{"compound": "tetragonal YbTiWO6", "space_group": "P4mm", "method": "r²SCAN", "mean density of states in a window of roughly ±0.2 eV centred on EF [states/eV per atom]": 0.715}